1. MoOCl$_{4}$* → MoOCl$_{3}$* + Cl* on Mo(110) precovered with 5.3 NH/nm², simulation cell of 1.12 nm² in the surface plane: harmonic transition-state theory on optB88-vdW//rev-vdW-DF2 (remark: the same calculation in rev-vdW-DF2 missed its lab check on clean surfaces' barriers; the layer rearranges into a higher form than its reference, and a lower one may exist; no saddle, as the path falls straight to the products; may be too fast, as any rise to the separated fragments isn't counted) decadic logarithm of the reactive sticking coefficient at 300 °C in the absence of blocking by the layer 0.0
2. reaction Ru(acac)3* → Ru(acac)2* + acac* on Ru(0001) precovered with 0.6 acac per nm², 1.59 nm² cell, acac: acetylacetonate: harmonic transition-state theory on rev-vdW-DF2 (remark: this method missed its lab check on clean surfaces' barriers; the barrier may be too high, as the path starts above the reactants' lowest state; any barrier to entering the layer is left out; DFT didn't follow the whole path; may be too fast, as any rise to the separated fragments isn't counted) decadic logarithm of the reactive sticking coefficient at 300 °C in the absence of blocking by the layer 0.0